- Ni2Pt3 (P-1, #2): DFT (r2SCAN) mean formation energy of a set of vacancies 1.14 eV
- CaPtCu4 (P-6m2, #187): DFT (r2SCAN) formation energy -0.32 eV/atom
- Ba4CaSn11O16 (Pm, #6): r2SCANh calculated band gap with SOC 2.77 eV, calculated density 5.72 g cm⁻³, signed distance to the hull of all other phases (positive above) 99 meV atom⁻¹
- Y3AgN (Imma, #74): DFT (r2SCAN) calculated E_gap 0.00 eV
- Bi3AlO6 (Cmc21, #36): DFT (r2SCAN) E_f(V_O) at the surface 3.24 eV
- Bi5Fe2O12 (C2/m, #12): hybrid DFT (HSE06) calculated E_gap 0.00 eV
- CuPt-ordered Ga0.5Al0.5As (R3m, #160), temperature: 300, carriers: electrons, doping: 19: DFT (r2SCAN) AMSET n-type PF_best/PF_worst at 300 K and the optimal doping for the best axis 1.9, peak n-type ZT at 300 K with an assumed lattice thermal conductivity 0.26, CBM deformation potential E_def 6.1 eV, high-frequency dielectric constant used as input to AMSET 9.8, static dielectric constant used in AMSET 11.8
- AgCd2GaTe2S2 (Fmm2, #42): hybrid DFT (HSE06) calculated smallest valence-to-conduction band separation at the same k-point 1.50 eV, calculated band gap with SOC 1.31 eV
- AsPO5 (P212121, #19): derived from HSE06, and from the study of self-trapping (r2SCAN, with the carrier's self-interaction removed), with any spin-orbit correction calculated conduction band minimum relative to the small hole polaron level, with any spin-orbit correction to E_g 2.42 eV
- U2Os3Al (R-3m, #166): DFT (r2SCAN) calculated density 17.19 g cm⁻³, signed distance to the hull of all other phases (positive above) 9 meV atom⁻¹, energy of cohesion 6.78 eV/atom, Fermi-level density of states 1.14 per eV per atom
- BaGeTeO6 (P312, #149): hybrid DFT (HSE06) calculated smallest valence-to-conduction band separation at the same k-point 5.19 eV
- Th2NiRu (Fm-3m, #225), (331)-oriented surface, ISPIN = 1: DFT (r2SCAN) (remark: perhaps lowered by a distortion) surface energy σ 1.00 J/m2
- BiMg2FeO6 (R3, #146), start: r²SCAN: G0W0 from r2SCAN G0W0 quasiparticle band gap (r2SCAN starting point) 2.22 eV, smallest direct QP gap between same-spin bands from single-shot GW on r2SCAN 2.22 eV, spin splitting of the conduction band edge (r2SCAN+G0W0) 0.00 eV, quasiparticle spin splitting of the VB edge in r²SCAN-based G_0W_0 0.00 eV
- Hf3Te4 (C2/m, #12): DFT (r2SCAN) shear modulus G 38 GPa, Young's modulus E 96 GPa
- Dy2Se3 (Fddd, #70): hybrid DFT (HSE06) (remark: 4f levels left out) calculated smallest valence-to-conduction band separation at the same k-point 2.10 eV, calculated band gap with SOC 1.90 eV
- GaSiTe (R-3m): r2SCAN+rVV10 calculated E_gap 0.78 eV